Calculated properties

compound; case; theory; remark; DOS at the Fermi level in cation layer 13 [per eV per cation]; DOS at the Fermi level in cation layer 14 [per eV per cation]; DOS at the Fermi level in cation layer 15 [per eV per cation]; DOS at the Fermi level in cation layer 16 [per eV per cation]
metal-ferroelectric-metal stack of (001)-oriented P4mm PbZr0.5Ti0.5O3 and Cr(001) electrodes at zero bias; 16 cation planes thick, ending in (Zr,Ti)O2 below and PbO above, ordered alloy, bcc Cr strained to fit the film, abrupt single-domain model, polarized away from the top interface, planes counted from the interface that the polarization points away from; r2SCAN+rVV10; not checked against measurements; 0.0073; 0.14; 0.075; 0.35